Calculated properties

r2SCAN meta-GGA run on monoclinic SnAl3Pt2Ca2 in Cm, No. 8 finished: resistivity times mean free path along worst axis = 22.2 ×10⁻¹⁶ Ω m²